## NiAs-type magnesium telluride [#194], +2% axial strain in the [11$\bar{2}$0] direction
LC-ωPBE results
calculated electronic band gap: 5.75 eV
experiment: unstrained MgTe (phase not stated): band gap 3.49 eV

## Mg3Hg4Se7 [R3m]
HSE results
cell volume per atom: 28.2 Å^3/atom

## orthorhombic Li$_3$NbS$_2$Se$_2$ [#35]
HSE results
calculated direct band gap: 3.759 eV

## beta-oxygen [#166], at 0.5 GPa
optB88-vdW results
net magnetization: 1.00 μB/atom